{"formula": "(20-1)-oriented In4Mg7Pr3 surface", "sg": "C2/m", "xc": "r²SCAN+rVV10", "surface energy γ [J m⁻²]": 1.05}
{"formula": "(101)-oriented AgCu2S4Sb surface", "sg": "I-42m", "xc": "r²SCAN", "surface energy γ [J m⁻²]": 0.35}
{"formula": "(010)-oriented Se2Y surface", "sg": "Immm", "xc": "r²SCAN+rVV10", "surface energy γ [J m⁻²]": 0.50}
{"formula": "(11-21)-oriented CaLaZn10 surface", "sg": "P6/mmm", "xc": "r²SCAN", "surface energy γ [J m⁻²]": 1.13}
{"formula": "(10-12)-oriented Mn3NbTi3 surface", "sg": "P-6m2", "xc": "r²SCAN", "surface energy γ [J m⁻²]": 2.10}
{"formula": "(010)-oriented wurtzstannite CdCu2GeS4 surface", "xc": "r²SCAN", "surface energy γ [J m⁻²]": 0.24}
{"formula": "(111)-oriented fluorite-type F2Ra surface", "xc": "r²SCAN+rVV10", "surface energy γ [J m⁻²]": 0.40}
{"formula": "(001)-oriented Fe4RhSi surface", "sg": "P4/mmm", "xc": "r²SCAN", "surface energy γ [J m⁻²]": 2.17}
{"formula": "(211)-oriented NbO4Sr2 surface", "sg": "I4/mmm", "xc": "r²SCAN", "surface energy γ [J m⁻²]": 0.98}
{"formula": "(102)-oriented GdLiO2 surface", "sg": "Pnma", "xc": "r²SCAN", "remark": "may be polar", "surface energy γ [J m⁻²]": 1.18}
{"formula": "(013)-oriented Rh2Sc7Se2 surface", "sg": "Imm2", "xc": "r²SCAN", "surface energy γ [J m⁻²]": 1.08}
{"formula": "(110)-oriented FeGe surface", "sg": "C2/m", "xc": "r²SCAN", "surface energy γ [J m⁻²]": 1.26}
{"formula": "(100)-oriented schafarzikite-type NiO4Sb2 surface", "xc": "r²SCAN+U+rVV10", "surface energy γ [J m⁻²]": 0.72}
{"formula": "(100)-oriented LiAsF6·H2O surface", "sg": "Imma", "xc": "r²SCAN+rVV10", "surface energy γ [J m⁻²]": 0.34}
{"formula": "pyrite-type PdN2", "sg": "Pa-3", "case": "(211) surface", "xc": "r²SCAN", "surface energy γ [J m⁻²]": 0.07}
{"formula": "(103)-oriented Ge2W surface", "sg": "Pnma", "xc": "r²SCAN", "surface energy γ [J m⁻²]": 1.75}
{"formula": "SnGeTe2", "sg": "Pm", "case": "(110) surface", "xc": "r²SCAN+rVV10", "surface energy γ [J m⁻²]": 0.32}
{"formula": "(011)-oriented AuNSr2 surface", "sg": "Cmcm", "xc": "r²SCAN", "surface energy γ [J m⁻²]": 0.61}
{"formula": "(01-18)-oriented Ca3SnTe4 surface", "sg": "R-3m", "xc": "r²SCAN", "surface energy γ [J m⁻²]": 0.30}
{"formula": "(101)-oriented KO6Se2Y surface", "sg": "Pnma", "xc": "r²SCAN", "surface energy γ [J m⁻²]": 0.34}
{"formula": "(110)-oriented Al2GeMgN4 surface", "sg": "I-42m", "xc": "r²SCAN", "surface energy γ [J m⁻²]": 2.22}
{"formula": "FeCo2", "sg": "P4/mmm", "case": "(001) surface", "xc": "r²SCAN", "surface energy γ [J m⁻²]": 2.76}
{"formula": "(001)-oriented As2Ca2Mg2O surface", "sg": "C2/m", "xc": "r²SCAN", "surface energy γ [J m⁻²]": 0.74}
{"formula": "(210)-oriented GaNb5Sb2 surface", "sg": "I4/mcm", "xc": "r²SCAN", "surface energy γ [J m⁻²]": 1.85}